conversion of CrO₂Cl₂ and SiH₃N(CH₃)₂ into CrO₂(N(CH₃)₂)Cl and SiH₃Cl by ligand exchange in the vapor phase; transition-state theory with Eckart tunneling on r²SCAN-D4//ωB97X-D3(BJ) (remark: not checked against measurements); log10 of the high-pressure-limit rate constant (cm³ molecule⁻¹ s⁻¹) at 100 °C: -20.5; log10 of the high-pressure-limit rate constant (cm³ molecule⁻¹ s⁻¹) at 200 °C: -19.6; log10 of the high-pressure-limit rate constant (cm³ molecule⁻¹ s⁻¹) at 300 °C: -19.0; log10 of the high-pressure-limit rate constant (cm³ molecule⁻¹ s⁻¹) at 400 °C: -18.5
gas-phase conversion of AlCl₃ to AlBrCl₂ via protonolysis by HBr with release of HCl; transition-state theory with Eckart tunneling on PW6B95-D3(BJ)//ωB97X-D3(BJ) (remark: the same calculation in ωB97M-V missed its lab check on rates; overstated, as the saddle lies below the reactants); log10 of the high-pressure-limit rate constant (cm³ molecule⁻¹ s⁻¹) at 100 °C: -11.2; log10 of the high-pressure-limit rate constant (cm³ molecule⁻¹ s⁻¹) at 200 °C: -11.6; log10 of the high-pressure-limit rate constant (cm³ molecule⁻¹ s⁻¹) at 300 °C: -11.8; log10 of the high-pressure-limit rate constant (cm³ molecule⁻¹ s⁻¹) at 400 °C: -11.9